Calculated properties

Sc4Ag2LiAl (space group R-3m) by PBEsol → lowest ω_opt(Γ) (< 0 if imaginary) 68.02 cm-1
LaRuRhPt3 (space group Imma) by PBEsol → lowest ω_opt(Γ) (< 0 if imaginary) 46.02 cm-1
MnBSn (space group P21/m) by PET-OMat-S (machine-learned potential) → lowest ω_opt(Γ) (< 0 if imaginary) 92.81 cm-1
Be4ZnTe5 (space group I-4m2) by PBEsol → lowest ω_opt(Γ) (< 0 if imaginary) 52.97 cm-1, absorption edge at α = 10 μm⁻¹ 3.176 eV, R at 589 nm 27.18 %, RI at 589 nm 3.179, optical constant k at λ = 589 nm 0.005, RI at 193 nm 1.207